First-principles data

- Fe2O4Y (C2/m): r²SCAN+U shortest Fe–O bond length 1.95 Å, shortest Y–O bond length 2.28 Å
- CrO2 (Pnma): r²SCAN+U shortest Cr–O bond length 1.86 Å
- BaGa2Br6 (R3): r²SCAN+rVV10 shortest Ga–Br bond length 2.39 Å, shortest Ba–Br bond length 3.25 Å
- TiNbC (P3m1): DFT (r2SCAN) shortest Ti–C bond length 2.13 Å, shortest Nb–C bond length 2.19 Å